Computed values

## Cs2RbInBiAs [Ima2], temperature: 300
Boltzmann equation in r2SCAN+rVV10 results
direction-averaged lattice thermal conductivity κL at 300 K from dispersion-corrected r2SCAN: 0.35 W/mK
smallest eigenvalue of the κL tensor at 300 K (r2SCAN-BTE): 0.24 W/mK
r2SCAN Boltzmann-transport lattice thermal conductivity anisotropy (highest/lowest direction) at 300 K: 2.02
r2SCAN BTE mode-averaged phonon linewidth normalized by frequency at 300 K: 4.54 %
fraction of the phonon thermal conductivity carried by interband tunneling at 300 K (r2SCAN BTE): 20.12 %